1. corundum-type Ga$_{2}$O$_{3}$, (0001) surface, d$_{slab}$ = 6.7 Å: HSE06@PBE E$_{vac}$ − E$_{VBM}$ 8.53 eV
2. double perovskite Ba$_{2}$YNbO$_{6}$, (110) surface, d$_{slab}$ = 9.0 Å: PBEsol E$_{vac}$ − E$_{VBM}$ 5.35 eV
3. Be$_{3}$ZnS$_{2}$Te$_{2}$ (R3m, #160), (11$\bar{2}$0) surface, d$_{slab}$ = 7.7 Å: r²SCAN E$_{vac}$ − E$_{VBM}$ 5.74 eV
4. strontium hydride (SrH$_{2}$) (Fm$\bar{3}$m, #225), (110) surface, d$_{slab}$ = 8.3 Å: r²SCAN E$_{vac}$ − E$_{VBM}$ 3.62 eV
5. SiS$_{2}$ (P4$_{2}$/nmc, #137), 2D sheet, 1 monolayer: r²SCAN+D3(BJ) E$_{vac}$ − E$_{VBM}$ 5.84 eV
6. Sb$_{2}$SeTe$_{2}$ (R3m, #160), 2D sheet, 2 monolayers: PBE+D3(BJ) (remark: doubtful) E$_{vac}$ − E$_{VBM}$ 5.26 eV
7. 3C-AlN, (110) surface, d$_{slab}$ = 4.7 Å: HSE06@PBE E$_{vac}$ − E$_{VBM}$ 6.05 eV; vs measured: AlN (P63mc): ionisation energy 9.5 eV (air-exposed epitaxial film, unchanged after sputter and anneal, synchrotron ARUPS)
8. Al$_{3}$AsSb$_{2}$ (Imm2, #44), (010) surface, d$_{slab}$ = 12.7 Å: PBEsol E$_{vac}$ − E$_{VBM}$ 4.82 eV
9. CuPt-ordered In$_{2}$PAs (R3m, #160), (11$\bar{2}$0) surface, d$_{slab}$ = 6.3 Å: PBEsol E$_{vac}$ − E$_{VBM}$ 5.06 eV
10. In$_{2}$GaPAs$_{2}$ (Imm2, #44), (010) surface, d$_{slab}$ = 4.2 Å: PBE+D3 E$_{vac}$ − E$_{VBM}$ 4.85 eV
11. indium oxide (In$_{2}$O$_{3}$) (Pbcn, #60), (010) surface, d$_{slab}$ = 5.5 Å: BLYP E$_{vac}$ − E$_{VBM}$ 5.95 eV; vs measured: In2O3 (Ia-3): ionisation energy 8.15 eV
12. SnSSe (C2/m), sheet, 2 layers: PBE+D3(BJ) E$_{vac}$ − E$_{VBM}$ 6.08 eV
13. aluminum oxide (Al$_{2}$O$_{3}$) (R3m, #160), (11$\bar{2}$0) surface, d$_{slab}$ = 7.5 Å: PBEsol E$_{vac}$ − E$_{VBM}$ 6.73 eV
14. magnesium zinc fluoride (MgZnF$_{4}$) (Cmmm, #65), (100) surface, d$_{slab}$ = 6.7 Å: HSE06@PBE E$_{vac}$ − E$_{VBM}$ 11.04 eV
15. Ga-Bi compound GaBi, (110) thin film, film thickness ~11 Å: r²SCAN E$_{vac}$ − E$_{VBM}$ 4.13 eV
16. La$_{4}$N$_{3}$H$_{3}$ (P2/m, #10), (100) surface, d$_{slab}$ = 6.0 Å: PBE E$_{vac}$ − E$_{VBM}$ 3.63 eV
17. LaNbO4 (I41/a), (001) surface, 5.7 Å film: PBE0@PBE E$_{vac}$ − E$_{VBM}$ 8.32 eV
18. wurtzite GaN (P6$_{3}$mc, #186), (10$\bar{1}$0) surface, d$_{slab}$ = 5.6 Å: PBE0@PBE E$_{vac}$ − E$_{VBM}$ 6.94 eV; vs measured: GaN (P63mc): ionisation energy 7.5 eV (p-type; sum of electron affinity and band gap)
19. gallium aluminum arsenide (GaAl$_{2}$As$_{3}$) (P3m1, #156), (11$\bar{2}$0) surface, d$_{slab}$ = 10.1 Å: PBEsol E$_{vac}$ − E$_{VBM}$ 5.22 eV
20. Al2NP (R3m), (11-20) surface, 5.2 Å film: HSE06+D3(BJ) E$_{vac}$ − E$_{VBM}$ 5.73 eV
21. chalcopyrite LiInSe$_{2}$ (I$\bar{4}$2d, #122), (110) surface, d$_{slab}$ = 8.4 Å: PBEsol E$_{vac}$ − E$_{VBM}$ 6.01 eV
22. gallium aluminum nitride (GaAlN$_{2}$) (P3m1, #156), (11$\bar{2}$0) surface, d$_{slab}$ = 9.5 Å: LDA E$_{vac}$ − E$_{VBM}$ 6.14 eV
23. indium aluminum oxide (InAlO$_{3}$) (R3c, #161), (11$\bar{2}$0) surface, d$_{slab}$ = 10.3 Å: LDA E$_{vac}$ − E$_{VBM}$ 6.97 eV
24. In$_{3}$Al$_{3}$SbP$_{2}$As$_{3}$ (P31m, #157), (10$\bar{1}$0) surface, d$_{slab}$ = 6.2 Å: PBEsol E$_{vac}$ − E$_{VBM}$ 5.30 eV